DFT results

DFT-PBE run on hexagonal CaGa2P2 (P6_3/mmc, hexagonal), (11-20)-oriented surface, 3.9 Å film finished: E_surf = 0.6 J/m^2
rVV10 run on orthorhombic VCo2NiSi2 (Pmn2_1, orthorhombic), (100)-oriented surface, 7.3 Å film (remark: doubtful: it includes the strain energy of another functional's geometry) finished: E_surf = 2.4 J/m^2
DFT-PBE run on CoSe (P63/mmc), (10-10) surface, 12.3 Å film (remark: doubtful: it includes the strain energy of another functional's geometry) finished: E_surf = 0.5 J/m^2
RPBE run on BaMnAu2 (P4/mmm), (110) surface, 9.7 Å film (remark: doubtful: it includes the strain energy of another functional's geometry) finished: E_surf = 0.2 J/m^2
DFT-PBEsol run on monoclinic Li2Ag5 (C2/m, monoclinic), (100)-oriented surface, 4.9 Å film finished: E_surf = 1.1 J/m^2
MS2 run on tetragonal RuIrGaAl (P4mm, tetragonal), (110)-oriented surface, 8.5 Å film (remark: doubtful: it includes the strain energy of another functional's geometry) finished: E_surf = 2.3 J/m^2
DFT (r2SCAN) run on rhombohedral SnGeSTe (R3m, rhombohedral), (11-20)-oriented surface, 6.2 Å film (remark: doubtful: it includes the strain energy of another functional's geometry) finished: E_surf = 0.3 J/m^2
DFT-PBE run on rhombohedral YbTlSSe (R3m, rhombohedral), (11-20)-oriented surface, 8.4 Å film finished: E_surf = 0.3 J/m^2
DFT (r2SCAN) run on hexagonal TaSi2, (0001)-oriented surface, 4.4 Å film (remark: doubtful: it includes the strain energy of another functional's geometry) finished: E_surf = 2.3 J/m^2
DFT-PBE run on monoclinic SnGeSb2Te5 (Cm, monoclinic), (010)-oriented surface, 9.1 Å film (remark: doubtful: it includes the strain energy of another functional's geometry) finished: E_surf = 0.2 J/m^2
DFT-PBEsol run on cubic Fe (Fm-3m, cubic), (111)-oriented surface, 3.9 Å film (remark: doubtful) finished: E_surf = 2.9 J/m^2 [measured: Fe (δ, Im-3m): mean surface energy = 1.91 J/m² (at melting point, in argon, zero creep)]
EAM (force field) run on monoclinic PdAg2 (C2/m, monoclinic), (100)-oriented surface, 4.2 Å film finished: E_surf = 1.4 J/m^2
PET-OMat-S (machine-learned potential) run on orthorhombic WSnO4 (Cmmm, orthorhombic), (100)-oriented surface, 13.6 Å film finished: E_surf = 1.7 J/m^2
DFT-PBEsol run on monoclinic ScAlN2 (Cm, monoclinic), (010)-oriented surface, 15.2 Å film (remark: doubtful: it includes the strain energy of another functional's geometry) finished: E_surf = 1.9 J/m^2
PW91 run on fluorite-type CoSi2, (110)-oriented surface, 7.5 Å film (remark: doubtful: it includes the strain energy of another functional's geometry) finished: E_surf = 1.7 J/m^2
DFT-PBEsol run on rhombohedral ZnSiCS (R3m, rhombohedral), (11-20)-oriented surface, 6.6 Å film finished: E_surf = 1.0 J/m^2
DFT (LDA) run on tetragonal Sc3InAlN5 (I4mm, tetragonal), (110)-oriented surface, 6.7 Å film (remark: doubtful: it includes the strain energy of another functional's geometry) finished: E_surf = 1.3 J/m^2
PET-OMAD-S (machine-learned potential) run on W (Im-3m), (111) surface, 3.6 Å film finished: E_surf = 3.7 J/m^2 [measured: W (Im-3m): mean surface energy = 2.8 J/m² (solid-vapor surface)]
DFT-PBE run on orthorhombic WMo2Si6 (C222, orthorhombic), (001)-oriented surface, 6.6 Å film (remark: doubtful: it includes the strain energy of another functional's geometry) finished: E_surf = 2.0 J/m^2
DFT-PBEsol run on fcc Au, (111)-oriented surface, 16.5 Å film finished: E_surf = 1.0 J/m^2 [measured: Au (fcc, Fm-3m): mean surface energy = 1.4 J/m²]
RPBE run on orthorhombic CdAl2 (Immm, orthorhombic), (100)-oriented surface, 10.1 Å film finished: E_surf = 0.6 J/m^2
PET-OMAD-S (machine-learned potential) run on tetragonal NbW2 (I4/mmm, tetragonal), (100)-oriented surface, 8.0 Å film finished: E_surf = 3.7 J/m^2
MACE-MPA-0 (machine-learned potential) run on rock salt TiC (Fm-3m, cubic), (001)-oriented surface, 13.0 Å film finished: E_surf = 2.2 J/m^2 [measured: TiC (Fm-3m): mean surface energy = 1.19 J/m² (face)]
DFT-PBE run on tetragonal In2AlP2Sb (I4mm, tetragonal), (100)-oriented surface, 5.6 Å film finished: E_surf = 0.4 J/m^2